crystal	case	functional	remark	optical effective mass (undoped host with as many holes in rigid bands) [m_e]	unscreened plasma energy (undoped host with as many holes in rigid bands) [eV]
4H-SiC (P63mc) with B on 2.08% of the C sites (1.0×10²¹ cm⁻³)	periodic array of neutral dopants, site beside 4 Si (quasi-cubic), at the undoped r2SCAN lattice, site symmetry 3m, no spin-orbit coupling	TASK on r2SCAN geometries	the same calculation in HSE06 missed its lab check; another form is close in energy, and other methods may prefer it	1.02	1.17